DFT results

Compound; Symmetry; System; Method; Remark; Result
FeGeScSiZr; Cm, no. 8; -; HSE12s; -; calculated bandgap energy 0.00 eV
PbS2; Pa-3; -; HSE12; -; calculated bandgap energy 1.71 eV
2H-MoTe2; -; copper substituting for molybdenum, 1/8 substitution; BEEF-vdW; doubtful; "net μ_spin per cell 1 μ_B; maximum local spin moment 0.193 μ_B"
Al4CuNi3; Im-3m, no. 229; neutral vacancy on the aluminum sublattice, pure-element reservoirs, 32-atom supercell; GGA-PBEsol; -; formation energy 2.33 eV
Ni2TeY5; Fmmm, no. 69; bromine substituting for tellurium, 1/4 substitution; HSE; -; density of electronic states g(E) within roughly 0.4 eV on either side of the Fermi level 0.685 states/eV per atom
Mg4Rh5Sc; P4/mmm, no. 123; (110) surface plane, film thickness 4.4 Å; r²SCAN; -; surface energy per unit area 1.67 J m-2
Ge2RhRuSr2; P-4m2, no. 115; neutral vacancy on the strontium sublattice, pure-element reservoirs, 24-atom supercell; r2SCAN+D3(BJ)-ATM; -; formation energy 2.00 eV
rock-salt AsU; -; zinc substituting for arsenic, 1/16 substitution; r²SCAN; doubtful: it includes the strain energy of another functional's geometry; substitutional energy 3.07 eV